Computed values

Compound; Case; Functional; Result
the second transition state in the aqueous oxidation of the Si-P bond of SiH2(OH)-PH2 (a cluster model of phosphorus-doped silicon) by ClO⁻; "3 further explicit waters, etchant at 1 mol/L, multistep oxidation; at this point: P-O forms, Si-P breaks and O-Cl breaks"; B3LYP-D4/C-PCM; "silicon–phosphorus separation along the bond to the leaving group 2.364 Å; absolute value of the imaginary frequency 242 1/cm"
second intermediate in the aqueous cleavage of the Si-P bond of SiH2(OH)-PH2 (a cluster model of phosphorus-doped silicon) by water (helped by H3PO4); "3 further explicit waters, etchant at 1 mol/L, associative path; at this point: adduct"; B3LYP-D4/C-PCM; silicon–phosphorus separation along the bond to the leaving group 2.565 Å